BeGa2I4 (space group Cm, #8); r2SCAN+rVV10; energy of formation -0.4 eV/atom
Li2NpO3 (space group Cmmm, #65); r2SCAN; net moment 0.0 μB/atom
Sc2Nb3Si4 (space group Pnma); r2SCAN; field gradient Vzz (Sc) -1.24 ×10²¹ V/m²; field gradient's asymmetry (Sc) 0.59; quadrupole coupling size (Sc) 6.62 MHz; highest NQR line (Sc) 1.37 MHz
Ca4FeGa3O10 (space group P2_1/c, #14); r2SCAN+U; electrons per atom (filled shells, O 2p) 5.2; band centre from the valence band top (filled shells, O 2p) -2.49 eV
Sc5SiS5 (space group C2/m, #12); r2SCAN; reflectance (450 nm) 30 %; reflectance (550 nm) 29 %; reflectance (633 nm) 30 %; reflectance (650 nm) 31 %
Rb2AgTaSe4 (space group Fddd, #70); r2SCAN+rVV10; energy of formation -1.1 eV/atom
Ag3Au5 (space group Cmmm, #65); r2SCAN; mean Bader charge (Ag) 0.25 e; mean Bader charge (Au) -0.15 e
RaAl2S4 (space group Cccm); r2SCAN+rVV10 shifted to the HSE06 gap; onset of direct absorption at 1 per μm 5.01 eV; calculated onset above band gap 0.13 eV; onset of direct absorption at 10 per μm 5.91 eV; direct absorption at 589 nm 0.00 per μm; efficiency of an ideal solar cell 0.5 μm thick by direct absorption 0.0 %